Relaxed structures from a DFT study of these cases:
- an O vacancy with 2 N in place of 2 O beside it near the interface of amorphous HfO2 on amorphous In2O3
- an O vacancy near the interface of amorphous HfO2 on amorphous In2O3

They can include metastable forms and reference structures, such as a clean host or a free molecule. Learned potentials proposed many of the starting structures, and made any amorphous part.

A periodic cell (Hf40In52N2O155, charge +2), relaxed in r2SCAN:
249
Lattice="11 0 0 0 11 0 0 0 26.2338" pbc="T T T"
O 9.522 7.175 0.231
Hf 7.71 8.179 0.18
O 5.848 9.498 0.224
Hf 5.601 5.496 0.31
O 10.98 4.607 0.405
In 1.82 5.707 0.505
O 3.911 6.466 0.507
In 9.827 0.263 0.641
O 1.056 0.854 0.57
O 7.717 0.924 0.747
O 2.704 3.699 0.991
O 2.788 9.684 1.113
In 5.716 0.364 1.378
In 0.744 2.935 1.417
In 4.332 8.312 1.38
O 3.768 1.291 1.583
O 6.505 7.211 1.612
O 8.664 9.38 1.625
O 9.888 2.016 1.922
In 10.729 8.325 1.853
In 7.897 2.874 2.036
O 1.495 7.203 2.046
O 5.585 4.611 2.087
In 2.111 0.157 2.452
O 6.085 2.014 2.667
In 4.196 3.074 2.691
O 0.951 4.708 2.919
O 0.204 10.156 3.034
O 8.177 4.689 3.168
O 5.593 10.155 3.191
O 1.331 1.944 3.302
In 7.477 9.21 3.28
O 4.295 7.44 3.367
In 6.321 6.022 3.453
In 10.117 5.358 3.597
In 2.363 6.405 3.733
O 9.979 7.464 3.683
In 10.263 1.473 3.961
O 8.224 1.991 4.107
O 3.496 4.502 4.152
O 7.088 7.631 4.47
O 2.669 10.55 4.5
In 6.322 0.936 4.609
In 1.587 3.576 4.649
O 4.336 1.99 4.666
In 4.234 9.021 4.817
O 10.407 3.447 4.91
O 7.89 10.419 4.921
In 0.776 9.559 4.993
O 2.241 8.022 5.204
In 8.13 3.709 5.331
O 6.324 5.049 5.407
O 1.291 5.578 5.531
In 8.882 7.564 5.573
O 10.724 0.463 5.703
O 9.187 5.541 5.676
In 4.767 3.679 5.849
In 3.214 0.84 6.144
O 5.087 10.641 6.128
O 6.682 2.413 6.275
O 1.864 2.547 6.445
O 10.342 8.864 6.437
O 4.583 7.887 6.637
In 8.996 10.557 6.64
In 10.765 4.828 6.852
In 2.617 6.698 6.91
O 4.12 5.165 7.228
In 5.966 6.314 7.197
O 7.559 7.878 7.166
O 4.215 2.291 7.524
In 0.346 1.597 7.56
O 1.898 10.888 7.63
O 9.815 3.117 7.695
In 5.704 9.358 7.833
In 6.046 1.425 8.021
O 1.486 4.964 8.125
O 7.423 10.782 8.069
O 10.141 0.081 8.391
O 1.567 7.653 8.415
In 2.939 3.599 8.548
O 9.823 5.968 8.499
In 0.451 9.362 8.525
O 7.191 5.125 8.639
In 8.199 7.225 9.075
O 5.94 7.674 9.085
O 4.74 10.9 9.064
O 1.506 2.12 9.405
In 9.022 4.004 9.436
In 2.727 0.337 9.619
In 0.643 6.146 9.585
O 9.671 8.739 9.613
O 6.482 2.218 9.891
In 8.682 10.839 9.94
O 4.04 4.27 10.124
In 6.059 4.306 10.221
O 1.439 9.906 10.407
O 10.688 4.542 10.598
O 9.361 1.842 10.666
O 6.744 9.985 10.822
In 5.541 0.72 11.078
In 5.644 7.869 11.117
In 0.357 2.642 11.168
O 3.571 7.329 11.23
O 7.952 7.339 11.203
O 7.917 4.223 11.306
O 3.561 1.09 11.424
O 0.664 7.011 11.464
O 5.794 5.807 11.721
In 9.853 8.173 11.713
O 1.946 4.137 11.94
In 2.072 8.577 11.873
O 9.219 10.229 11.911
In 3.712 5.344 11.967
In 8.261 2.486 12.449
In 7.714 5.836 12.734
O 6.763 0.952 12.815
In 0.254 5.298 12.822
O 0.895 1.431 12.897
In 7.335 9.929 12.915
In 2.933 2.399 13
O 10.194 3.504 13.028
O 4.576 3.644 13.125
O 5.827 8.534 13.115
O 9.587 6.716 13.328
O 0.275 8.985 13.276
In 10.4 10.875 13.479
O 3.191 9.092 13.552
O 7.263 3.502 14.127
O 9.181 1.46 14.189
O 4.008 6.083 14.159
O 1.552 3.879 14.452
O 8.786 9.377 14.468
O 3.543 1.097 14.571
O 6.743 6.013 14.575
O 0.849 6.384 14.628
Hf 0.113 2.587 14.697
Hf 4.553 8.109 14.72
Hf 5.429 4.326 14.782
In 2.229 10.452 14.777
Hf 10.565 7.902 15.04
O 0.444 0.486 15.294
Hf 2.471 5.516 15.525
Hf 7.975 2.367 15.706
O 9.644 3.631 15.74
O 6.324 8.473 15.728
O 1.272 8.801 15.693
O 3.629 3.879 15.971
O 3.899 9.819 16.082
Hf 4.726 0.787 16.214
O 5.908 2.615 16.157
O 9.216 6.479 16.216
O 3.418 7.224 16.333
Hf 7.166 6.798 16.437
Hf 8.151 9.831 16.368
N 9.084 0.751 16.467
O 0.868 2.483 16.702
O 5.708 5.375 16.725
O 10.034 9.094 16.793
N 6.489 10.938 17.018
Hf 9.391 4.778 17.363
O 1.763 5.126 17.378
Hf 2.323 8.556 17.393
Hf 0.12 0.812 17.494
O 3.514 1.218 17.621
O 8.014 3.257 17.572
Hf 2.543 3.208 17.679
O 7.787 8.341 17.772
O 1.476 10.4 17.934
Hf 6.219 4.033 18.059
O 0.734 7.514 18.142
O 7.658 5.654 18.259
O 4.411 3.389 18.573
O 8.568 10.391 18.728
O 10.644 4.524 18.816
Hf 9.982 8.628 18.815
O 1.465 1.696 19.031
O 10.02 1.658 19.013
Hf 6.581 9.831 18.955
O 3.224 9.108 19.209
Hf 2.898 0.19 19.427
Hf 1.25 5.882 19.396
O 5.863 8.021 19.417
O 2.142 3.941 19.646
O 3.196 6.319 19.565
O 5.013 10.917 19.729
O 9.106 7.217 19.88
O 6.101 4.553 20.072
Hf 0.224 2.982 20.166
Hf 7.155 6.508 20.198
O 10.528 9.949 20.23
Hf 8.937 0.625 20.405
Hf 4.092 3.709 20.542
Hf 4.058 7.726 20.526
O 7.219 1.857 20.566
O 0.524 7.457 20.644
O 3.644 1.737 20.813
O 7.202 10.29 20.937
O 0.296 4.944 21.204
O 1.935 10.775 21.225
O 9.584 2.512 21.348
O 8.416 5.182 21.259
Hf 5.627 0.829 21.483
O 5.505 6.692 21.492
Hf 0.853 9.128 21.736
Hf 7.462 3.53 21.829
Hf 9.909 6.554 21.836
O 1.091 2.502 22.005
O 3.195 4.761 21.989
O 7.814 7.638 21.957
O 2.794 8.097 22.041
O 5.384 2.883 22.12
O 9.322 0.15 22.347
O 10.021 8.553 22.62
O 4.273 10.938 22.675
Hf 2.482 1.095 22.827
Hf 8.038 9.593 22.846
Hf 1.319 4.468 23.039
O 6.461 4.806 23.19
O 0.644 6.487 23.222
Hf 10.232 1.804 23.293
Hf 6.521 6.826 23.365
O 6.788 0.349 23.462
O 8.21 2.809 23.51
Hf 4.448 4.435 23.62
O 6.16 8.857 23.59
O 0.815 0.623 23.82
O 2.996 2.856 23.816
O 1.169 9.069 23.809
O 9.188 6.306 23.863
O 10.749 3.678 24.011
O 4.583 6.465 23.953
Hf 2.644 7.347 24.002
O 2.508 5.263 24.519
Hf 5.039 10.332 24.496
Hf 10.48 7.904 24.663
O 3.15 0.449 24.839
O 8.573 9.033 24.752
O 3.543 8.941 24.906
O 9.351 1.135 25.02
Hf 7.433 1.804 25.096
In 9.396 4.792 25.324
O 6.908 6.577 25.398
O 4.987 3.896 25.502
O 5.493 1.144 25.56
O 1.295 7.422 25.597
Hf 1.787 10.109 25.556
In 3.539 2.262 25.871
O 7.829 3.638 26.191
O 10.87 9.522 26.216

A periodic cell (Hf40In52N2O155, charge +3, net moment 1 μB), relaxed in r2SCAN:
249
Lattice="11 0 0 0 11 0 0 0 26.2338" pbc="T T T"
O 10.879 9.462 0.001
Hf 7.696 8.141 0.179
O 5.883 9.471 0.178
Hf 5.491 5.52 0.275
O 9.522 7.181 0.293
O 10.931 4.503 0.431
O 1.054 0.765 0.542
In 9.771 0.188 0.577
In 1.794 5.583 0.585
O 3.818 6.488 0.6
O 7.708 0.847 0.683
O 2.667 3.606 0.983
O 2.736 9.557 1.224
In 5.736 0.324 1.341
In 0.708 2.769 1.257
In 4.437 8.334 1.507
O 3.782 1.234 1.572
O 6.42 7.219 1.609
O 8.615 9.362 1.653
O 9.842 1.925 1.882
In 10.623 8.376 1.909
In 7.897 2.912 2.018
O 5.579 4.579 2.04
O 1.453 7.235 2.112
In 2.115 0.149 2.483
O 6.132 1.942 2.649
In 4.22 3.038 2.668
O 1.061 5.071 2.836
O 8.225 4.827 2.856
O 5.467 9.986 3.044
O 0.198 10.183 3.061
O 1.332 2.025 3.201
In 7.406 9.222 3.309
In 6.44 5.947 3.421
In 10.085 5.371 3.529
O 4.292 7.439 3.474
O 10.026 7.48 3.732
In 10.247 1.525 3.927
In 2.449 6.472 3.854
O 3.523 4.49 4.125
O 8.234 2.19 4.173
O 7.135 7.594 4.455
O 2.638 10.617 4.522
In 1.622 3.627 4.59
In 6.355 1.055 4.652
O 4.378 2.026 4.662
O 10.506 3.546 4.686
In 4.211 9.078 4.861
O 7.842 10.522 4.876
In 0.752 9.626 5.046
O 2.228 8.102 5.279
O 6.413 5.023 5.411
O 9.241 5.539 5.633
O 1.399 5.598 5.565
In 8.907 7.562 5.595
O 10.637 0.526 5.686
In 8.247 3.669 5.664
In 4.779 3.739 5.848
O 5.073 10.681 6.117
In 3.206 0.899 6.16
O 6.681 2.412 6.357
O 1.808 2.565 6.373
O 10.299 8.929 6.454
O 4.588 7.942 6.687
In 8.925 10.585 6.661
In 10.848 4.97 6.863
In 2.66 6.78 7
O 4.166 5.231 7.224
In 6.005 6.369 7.182
O 7.574 7.913 7.161
In 0.312 1.64 7.524
O 4.173 2.366 7.508
O 9.707 3.234 7.477
O 1.852 10.936 7.619
In 5.662 9.408 7.896
In 5.989 1.468 8.071
O 7.376 10.807 8.111
O 1.537 5.051 8.155
O 10.082 0.165 8.391
O 9.843 6.079 8.447
O 1.527 7.731 8.444
In 2.961 3.666 8.609
O 7.211 5.177 8.619
In 0.398 9.438 8.574
In 8.203 7.291 9.106
O 5.99 7.751 9.146
O 4.693 10.974 9.061
O 1.474 2.195 9.355
In 8.986 4.031 9.382
In 2.683 0.4 9.625
In 0.623 6.208 9.615
O 9.622 8.852 9.674
O 6.453 2.354 9.868
In 8.618 10.895 10.015
O 4.068 4.397 10.143
In 6.084 4.449 10.268
O 1.42 9.969 10.432
O 10.678 4.538 10.462
O 9.332 1.942 10.581
O 6.65 10.115 10.981
In 5.506 0.887 11.102
In 0.339 2.707 11.152
O 3.635 7.442 11.207
O 7.958 7.359 11.229
In 5.735 8.033 11.216
O 7.944 4.378 11.297
O 3.514 1.25 11.377
O 0.598 7.073 11.485
O 5.805 5.918 11.819
In 9.775 8.265 11.8
O 1.932 4.3 11.916
In 2.077 8.599 11.869
In 3.725 5.464 11.987
O 9.082 10.299 12.022
In 8.313 2.659 12.41
O 6.752 1.29 12.723
O 0.876 1.495 12.845
In 0.251 5.387 12.867
In 7.681 5.924 12.871
In 2.884 2.54 12.974
O 10.243 3.591 12.993
O 4.584 3.699 13.155
O 5.955 8.628 13.261
O 0.325 9.047 13.274
In 7.232 10.283 13.254
O 9.562 6.787 13.411
In 10.401 10.922 13.471
O 3.257 9 13.568
O 9.177 1.544 14.081
O 7.322 3.808 14.183
O 3.985 6.098 14.167
O 1.588 3.864 14.443
O 3.456 1.113 14.466
O 8.929 9.383 14.609
Hf 0.118 2.586 14.698
O 6.594 6.342 14.714
O 0.82 6.382 14.687
In 2.224 10.367 14.7
Hf 5.419 4.443 14.804
Hf 4.691 8.105 14.766
Hf 10.534 7.975 15.089
O 0.512 0.472 15.237
N 6.643 0.079 15.313
Hf 2.461 5.518 15.533
Hf 7.968 2.336 15.609
O 9.68 3.671 15.687
O 1.3 8.762 15.708
Hf 4.704 0.84 15.932
O 3.662 3.872 15.96
O 3.928 9.831 16.041
O 5.923 2.621 16.127
O 6.311 8.641 16.144
O 9.207 6.568 16.342
O 3.513 7.176 16.363
N 9.23 0.872 16.512
Hf 8.201 10.016 16.483
Hf 7.158 6.892 16.626
O 0.915 2.428 16.682
O 5.747 5.37 16.791
O 10.106 9.238 16.866
Hf 9.403 4.742 17.325
Hf 0.168 0.714 17.448
O 1.827 5.058 17.398
Hf 2.424 8.528 17.354
O 8.03 3.231 17.499
O 3.615 1.157 17.563
Hf 2.598 3.118 17.639
O 1.579 10.327 17.936
O 7.994 8.48 18.011
Hf 6.245 3.977 18.055
O 0.853 7.404 18.073
O 7.686 5.6 18.307
O 7.644 0.023 18.353
O 4.439 3.338 18.589
Hf 10.084 8.379 18.741
O 10.666 4.481 18.777
O 10.02 1.658 18.914
O 1.476 1.602 19.014
Hf 6.476 9.64 19.145
O 3.313 8.972 19.224
O 5.86 7.722 19.34
Hf 2.91 0.122 19.366
Hf 1.294 5.79 19.358
O 2.138 3.835 19.632
O 3.258 6.108 19.666
O 10.036 10.034 19.712
O 4.984 10.854 19.729
O 9.177 7.017 19.907
Hf 0.214 2.918 20.099
O 6.133 4.474 20.113
Hf 8.801 0.67 20.178
Hf 7.211 6.373 20.247
Hf 4.07 3.659 20.538
Hf 4.083 7.568 20.55
O 7.092 1.81 20.579
O 0.548 7.525 20.565
O 3.611 1.665 20.83
O 7.159 10.113 20.924
O 9.517 2.481 21.236
O 0.326 4.923 21.176
O 1.854 10.637 21.156
O 8.438 5.111 21.375
Hf 5.562 0.781 21.514
O 5.552 6.641 21.577
Hf 7.432 3.462 21.828
Hf 9.951 6.517 21.83
Hf 1.037 8.972 21.894
O 1.048 2.436 21.961
O 3.204 4.702 22.023
O 7.885 7.585 21.98
O 9.26 0.114 22.144
O 2.86 7.965 22.134
O 5.334 2.821 22.169
O 10.103 8.537 22.627
O 4.204 10.823 22.666
Hf 2.438 1.022 22.792
Hf 8.093 9.547 22.817
Hf 1.322 4.396 23.021
Hf 10.191 1.704 23.166
O 6.474 4.721 23.233
O 0.695 6.453 23.198
O 6.75 0.275 23.389
Hf 6.594 6.749 23.405
O 8.224 2.712 23.472
Hf 4.462 4.334 23.634
O 6.185 8.772 23.598
O 0.754 0.481 23.676
O 2.961 2.761 23.804
O 9.221 6.256 23.899
O 1.246 8.937 23.926
O 10.749 3.575 23.974
O 4.65 6.346 24.113
Hf 2.688 7.216 24.133
O 2.5 5.153 24.544
Hf 5.036 10.231 24.477
Hf 10.483 7.827 24.715
O 8.585 8.964 24.744
O 3.101 0.361 24.839
O 9.333 0.983 24.913
O 3.574 8.849 24.996
Hf 7.429 1.712 25.052
In 9.388 4.655 25.269
O 6.947 6.495 25.447
O 5.472 1.075 25.504
O 4.953 3.835 25.539
Hf 1.831 10.01 25.641
O 1.266 7.261 25.669
In 3.543 2.182 25.848
O 7.867 3.493 26.128

A periodic cell (Hf40In52N2O155, charge +4), relaxed in r2SCAN:
249
Lattice="11 0 0 0 11 0 0 0 26.2338" pbc="T T T"
O 10.906 9.515 -0.001
Hf 5.45 5.623 0.192
Hf 7.708 8.213 0.191
O 5.902 9.558 0.198
O 9.523 7.213 0.265
O 10.911 4.561 0.427
O 3.74 6.606 0.399
In 9.813 0.253 0.593
O 1.062 0.864 0.551
O 7.731 0.922 0.714
In 1.698 5.692 0.784
O 2.675 3.714 0.977
O 2.802 9.739 1.172
In 5.723 0.415 1.347
In 0.73 2.891 1.378
In 4.344 8.369 1.424
O 3.775 1.331 1.547
O 6.37 7.303 1.556
O 8.667 9.398 1.634
O 9.887 1.978 1.893
In 10.71 8.394 1.914
In 7.929 2.9 2
O 5.469 4.742 1.982
O 1.499 7.337 2.152
In 2.14 0.204 2.508
O 6.088 2.099 2.603
In 4.197 3.14 2.651
O 0.971 4.802 2.869
O 8.147 4.731 3.117
O 0.199 10.229 3.075
O 5.59 10.219 3.165
O 1.328 1.994 3.28
In 7.467 9.277 3.293
In 6.28 6.063 3.401
O 4.281 7.49 3.406
In 10.099 5.381 3.574
O 9.97 7.482 3.699
In 2.36 6.486 3.819
In 10.255 1.475 3.946
O 8.22 2.032 4.066
O 3.486 4.545 4.142
O 7.094 7.653 4.422
O 2.675 10.587 4.52
In 6.312 0.995 4.575
O 4.337 2.027 4.629
In 1.582 3.62 4.626
O 10.409 3.491 4.834
In 4.236 9.061 4.864
O 7.879 10.482 4.923
In 0.779 9.611 5.036
In 8.104 3.756 5.282
O 2.242 8.082 5.287
O 6.304 5.094 5.367
O 1.293 5.607 5.546
In 8.87 7.581 5.565
O 10.716 0.505 5.712
O 9.179 5.554 5.674
In 4.752 3.723 5.824
In 3.222 0.89 6.146
O 5.093 10.684 6.138
O 6.678 2.458 6.238
O 1.858 2.584 6.425
O 10.327 8.89 6.444
In 8.993 10.586 6.641
O 4.593 7.92 6.668
In 10.762 4.854 6.853
In 2.622 6.729 6.961
O 4.126 5.194 7.236
In 5.973 6.335 7.19
O 7.555 7.893 7.159
O 4.219 2.335 7.505
In 0.358 1.623 7.561
O 1.899 10.916 7.627
O 9.84 3.141 7.702
In 5.709 9.385 7.856
In 6.055 1.461 7.976
O 1.491 4.994 8.138
O 7.426 10.81 8.077
O 10.149 0.104 8.391
In 2.952 3.632 8.549
O 9.823 5.971 8.521
O 1.574 7.682 8.464
In 0.446 9.383 8.529
O 7.202 5.156 8.653
In 8.197 7.239 9.073
O 5.958 7.697 9.105
O 4.741 10.951 9.056
O 1.521 2.146 9.417
In 9.033 4.008 9.449
In 2.727 0.356 9.619
In 0.634 6.162 9.601
O 9.662 8.753 9.614
O 6.506 2.264 9.839
In 8.693 10.867 9.924
O 4.054 4.288 10.141
In 6.079 4.336 10.231
O 1.432 9.939 10.421
O 10.7 4.545 10.637
O 9.38 1.863 10.67
O 6.715 9.998 10.82
In 5.544 0.783 11.02
In 5.679 7.893 11.143
In 0.369 2.621 11.182
O 7.952 7.362 11.225
O 7.932 4.236 11.337
O 3.612 7.361 11.289
O 3.563 1.095 11.442
O 0.671 7.034 11.479
In 9.851 8.189 11.708
O 5.805 5.82 11.769
In 2.089 8.604 11.861
O 9.237 10.258 11.891
O 1.953 4.126 11.981
In 3.716 5.351 11.968
In 8.311 2.499 12.48
O 6.772 1.029 12.743
In 7.722 5.858 12.747
In 0.233 5.257 12.79
In 7.33 10.018 12.864
O 0.913 1.387 12.956
In 2.926 2.402 13
O 10.219 3.439 13.075
O 4.568 3.638 13.155
O 5.883 8.559 13.191
O 9.615 6.679 13.325
O 0.311 9.004 13.289
In 10.407 10.889 13.47
O 3.187 9.11 13.587
O 7.244 3.526 14.168
O 4.009 6.086 14.154
O 9.151 1.376 14.295
O 8.805 9.223 14.308
O 1.556 3.821 14.519
O 3.501 1.11 14.621
O 6.773 6.03 14.642
O 0.868 6.34 14.589
Hf 4.554 8.105 14.686
Hf 0.129 2.52 14.776
Hf 5.414 4.344 14.792
In 2.192 10.434 14.844
Hf 10.627 7.882 14.954
O 0.375 0.41 15.407
Hf 2.466 5.5 15.512
Hf 7.86 2.3 15.664
O 1.345 8.715 15.718
O 9.677 3.504 15.808
O 6.313 8.429 15.894
N 6.915 0.319 16.042
O 3.625 3.871 15.964
Hf 4.744 0.817 16.124
Hf 8.048 9.594 16.107
O 3.993 9.816 16.096
O 5.832 2.709 16.195
O 9.206 6.49 16.312
O 3.506 7.179 16.34
Hf 7.129 6.713 16.495
O 10.017 9.136 16.624
O 0.913 2.357 16.796
O 5.656 5.382 16.765
N 8.034 0.504 17.01
Hf 9.389 4.709 17.357
O 1.801 5.098 17.376
Hf 2.449 8.495 17.396
O 7.951 3.272 17.522
O 3.613 1.171 17.645
Hf 2.584 3.169 17.607
Hf 0.166 0.644 17.665
O 7.906 8.582 17.919
O 1.655 10.345 17.9
Hf 6.194 4.025 18.078
O 0.804 7.457 18.072
O 7.646 5.648 18.292
O 7.516 0.404 18.361
O 4.408 3.354 18.591
Hf 10.03 8.447 18.57
O 9.954 1.855 18.839
O 10.656 4.57 18.803
Hf 6.523 9.707 19.141
O 1.389 1.492 19.153
O 10.066 10.302 19.209
O 3.275 8.98 19.29
Hf 1.287 5.846 19.375
O 5.855 7.858 19.404
Hf 2.918 0.091 19.464
O 2.12 3.843 19.595
O 3.252 6.176 19.621
O 5.011 10.836 19.793
O 9.153 7.193 19.853
Hf 0.222 2.987 20.115
O 6.106 4.522 20.116
Hf 8.833 0.826 20.205
Hf 7.215 6.444 20.242
Hf 4.064 3.656 20.541
O 7.112 1.87 20.599
O 0.576 7.559 20.582
Hf 4.096 7.574 20.611
O 3.606 1.67 20.841
O 7.351 10.174 20.817
O 9.532 2.559 21.241
O 0.349 4.977 21.163
O 1.862 10.608 21.223
O 8.458 5.185 21.308
Hf 5.585 0.837 21.566
O 5.598 6.671 21.59
Hf 7.447 3.54 21.833
Hf 9.957 6.605 21.818
O 1.048 2.47 21.972
O 3.217 4.748 21.963
O 7.918 7.665 21.956
Hf 1.137 8.912 21.98
O 9.37 0.158 22.081
O 5.343 2.862 22.159
O 2.936 7.927 22.234
O 10.147 8.608 22.623
O 4.22 10.861 22.672
Hf 2.453 1.074 22.825
Hf 8.145 9.612 22.818
Hf 1.333 4.472 23.021
Hf 10.216 1.766 23.202
O 6.511 4.771 23.212
O 0.659 6.517 23.19
O 6.783 0.313 23.305
Hf 6.694 6.794 23.428
O 8.234 2.737 23.45
Hf 4.472 4.407 23.605
O 6.229 8.82 23.591
O 0.786 0.559 23.769
O 2.979 2.828 23.776
O 9.165 6.327 23.847
O 10.742 3.656 23.953
O 1.295 8.972 23.998
O 4.745 6.387 24.164
Hf 2.754 7.258 24.307
O 2.571 5.199 24.459
Hf 5.074 10.281 24.491
Hf 10.501 7.883 24.733
O 8.6 9.023 24.733
O 3.153 0.466 24.82
O 9.33 1.006 24.905
O 3.616 8.949 25.047
Hf 7.455 1.803 25.083
In 9.405 4.774 25.281
O 5.524 1.13 25.47
O 4.989 3.883 25.496
O 7.01 6.529 25.456
Hf 1.829 10.184 25.643
O 1.213 7.208 25.672
In 3.548 2.287 25.846
O 7.91 3.553 26.127

A periodic cell (Hf40In52N2O155), relaxed in r2SCAN:
249
Lattice="11 0 0 0 11 0 0 0 26.2338" pbc="T T T"
O 10.88 9.527 0.023
O 9.513 7.167 0.235
Hf 7.704 8.197 0.19
O 5.857 9.511 0.244
Hf 5.58 5.523 0.321
O 10.986 4.611 0.433
O 3.894 6.498 0.529
In 9.836 0.269 0.623
O 1.082 0.86 0.578
In 1.809 5.73 0.569
O 7.739 0.909 0.748
O 2.723 3.714 1.005
O 2.807 9.694 1.135
In 5.739 0.377 1.389
In 0.771 2.941 1.426
In 4.353 8.327 1.43
O 3.787 1.301 1.602
O 6.507 7.245 1.661
O 8.673 9.355 1.662
O 9.916 2.009 1.896
In 10.714 8.341 1.897
In 7.936 2.883 2.038
O 5.574 4.637 2.099
O 1.49 7.253 2.093
In 2.136 0.168 2.463
O 6.109 2.041 2.654
In 4.2 3.089 2.707
O 1.024 4.755 2.92
O 8.259 4.737 3.016
O 0.207 10.193 3.074
O 5.624 10.157 3.195
O 1.378 1.961 3.298
In 7.471 9.142 3.308
O 4.253 7.485 3.391
In 6.499 5.931 3.455
In 10.154 5.326 3.617
O 10 7.448 3.725
In 2.361 6.433 3.786
In 10.295 1.419 3.91
O 8.256 1.99 4.098
O 3.515 4.499 4.197
O 7.13 7.567 4.52
O 2.695 10.539 4.487
In 6.357 0.926 4.565
O 4.363 1.972 4.651
In 1.583 3.599 4.679
O 10.436 3.409 4.776
In 4.24 9.014 4.85
O 7.91 10.398 4.911
In 0.811 9.578 5.035
O 2.247 8.029 5.288
O 6.433 4.959 5.413
In 8.309 3.553 5.538
O 1.282 5.578 5.575
In 8.951 7.508 5.629
O 10.726 0.457 5.686
O 9.234 5.477 5.681
In 4.816 3.665 5.832
In 3.221 0.835 6.118
O 5.119 10.633 6.137
O 6.705 2.338 6.251
O 1.858 2.53 6.446
O 10.375 8.864 6.455
O 4.635 7.848 6.62
In 9.009 10.536 6.635
In 10.766 4.919 7.019
In 2.646 6.682 6.989
In 6.037 6.271 7.144
O 7.601 7.83 7.192
O 4.197 5.133 7.255
O 9.643 3.072 7.432
In 0.345 1.558 7.529
O 4.226 2.263 7.482
O 1.9 10.841 7.554
In 5.767 9.263 7.833
In 6.014 1.293 7.899
O 1.581 4.967 8.129
O 7.437 10.708 8.058
O 10.11 6.41 8.34
O 10.154 0.058 8.373
In 2.959 3.537 8.535
In 0.384 9.202 8.533
O 7.291 5.049 8.607
O 1.717 7.636 8.571
O 4.742 10.834 8.993
In 8.291 7.105 9.088
O 5.948 7.549 9.056
O 1.511 2.09 9.361
In 8.725 3.453 9.359
In 2.694 0.274 9.538
O 6.6 2.245 9.679
In 0.753 5.994 9.736
O 9.586 8.8 9.668
O 10.478 4.298 9.991
In 8.699 10.758 9.964
O 4.023 4.062 10.202
In 6.016 4.352 10.166
O 1.361 9.928 10.364
O 9.298 1.757 10.63
O 6.736 9.891 10.772
In 5.623 0.677 10.896
In 0.361 2.824 11.123
In 5.599 7.845 11.065
O 3.514 7.326 11.191
O 7.938 7.252 11.182
O 3.647 0.987 11.291
O 7.81 4.145 11.312
O 1.664 4.714 11.518
O 0.485 7.114 11.459
O 5.728 5.797 11.679
In 9.737 8.225 11.785
In 1.993 8.58 11.788
In 3.646 5.339 11.966
O 9.106 10.251 12.028
In 8.22 2.453 12.445
O 6.696 0.933 12.687
In 7.684 5.782 12.706
O 1.084 1.692 12.773
In 3.131 2.137 12.946
O 10.21 3.672 12.879
In 0.246 5.477 12.975
O 5.728 8.504 13.047
In 7.199 9.917 12.953
O 4.467 3.649 13.11
O 9.503 6.76 13.401
O 0.151 8.989 13.35
O 3.088 9.096 13.456
In 10.18 10.786 13.759
O 9.276 1.609 14.028
O 3.938 6.061 14.129
O 7.179 3.289 14.162
O 1.544 4.051 14.255
O 3.762 0.96 14.527
O 6.747 5.83 14.541
Hf 0.16 2.664 14.56
O 8.637 9.432 14.606
Hf 4.406 8.047 14.654
In 2.239 10.46 14.708
Hf 5.445 4.199 14.81
O 0.793 6.434 14.819
O 0.591 0.608 15.122
Hf 10.481 7.909 15.146
Hf 2.467 5.466 15.543
O 6.085 8.303 15.6
O 9.676 3.684 15.695
O 1.158 8.923 15.725
Hf 8.106 2.311 15.778
O 3.587 3.787 15.943
O 3.748 9.788 16.111
O 9.141 6.494 16.199
Hf 4.784 0.71 16.309
O 5.953 2.588 16.265
O 3.312 7.207 16.305
Hf 7.079 6.821 16.399
N 9.233 0.775 16.49
O 0.907 2.544 16.596
Hf 8.238 10.02 16.566
O 5.668 5.325 16.701
O 9.952 8.945 16.939
N 6.391 10.845 17.132
Hf 9.384 4.826 17.336
Hf 2.321 8.639 17.334
Hf 0.075 0.901 17.425
O 1.819 5.094 17.42
O 8.076 3.292 17.595
O 3.472 1.155 17.651
Hf 2.548 3.164 17.699
O 7.49 8.351 17.706
Hf 6.236 4.011 18.046
O 0.805 7.47 18.122
O 1.258 10.357 18.069
O 7.625 5.669 18.249
O 4.414 3.383 18.579
O 10.647 4.546 18.799
O 8.573 10.271 18.832
Hf 6.547 9.798 18.936
O 1.46 1.743 19.01
Hf 10.219 8.668 18.967
O 10.038 1.649 19.057
O 3.158 9.089 19.217
Hf 2.84 0.188 19.448
Hf 1.28 5.878 19.374
O 5.793 8.014 19.502
O 2.131 3.941 19.676
O 3.234 6.249 19.653
O 4.934 10.879 19.782
O 9.107 7.288 19.854
O 6.1 4.576 20.068
Hf 0.206 3.01 20.162
Hf 7.144 6.547 20.163
Hf 8.921 0.625 20.425
O 10.538 10.041 20.402
Hf 4.084 3.769 20.535
O 7.199 1.891 20.56
O 0.503 7.569 20.595
Hf 4.036 7.727 20.559
O 3.624 1.774 20.814
O 7.15 10.346 21.003
O 0.285 5.013 21.196
O 8.4 5.234 21.265
O 1.961 10.793 21.282
Hf 5.59 0.855 21.433
O 9.564 2.564 21.355
O 5.497 6.676 21.533
Hf 7.451 3.562 21.819
Hf 9.885 6.61 21.83
Hf 0.868 9.17 21.821
O 1.076 2.549 22.019
O 3.175 4.777 22.021
O 7.811 7.679 21.953
O 5.367 2.932 22.111
O 2.786 8.113 22.095
O 9.272 0.213 22.39
O 4.301 0.006 22.718
O 10.014 8.59 22.662
Hf 2.489 1.143 22.844
Hf 8.014 9.636 22.867
Hf 1.3 4.523 23.038
O 6.474 4.814 23.229
O 0.635 6.544 23.21
Hf 10.228 1.855 23.287
Hf 6.532 6.834 23.359
O 8.186 2.807 23.499
O 6.819 0.333 23.584
Hf 4.45 4.452 23.624
O 6.154 8.86 23.622
O 0.809 0.651 23.802
O 3.009 2.877 23.847
O 9.172 6.336 23.865
O 1.167 9.091 23.874
O 10.727 3.736 24.014
O 4.59 6.474 23.994
Hf 2.653 7.359 24.051
O 2.488 5.284 24.532
Hf 5.053 10.359 24.521
Hf 10.471 7.923 24.687
O 8.579 9.067 24.79
O 3.147 0.467 24.861
O 3.549 8.96 24.935
O 9.384 1.198 25.039
Hf 7.445 1.808 25.098
In 9.389 4.837 25.361
O 6.899 6.599 25.425
O 4.981 3.927 25.518
O 5.489 1.18 25.597
O 1.278 7.409 25.624
Hf 1.806 10.129 25.595
In 3.558 2.28 25.889
O 7.837 3.649 26.194
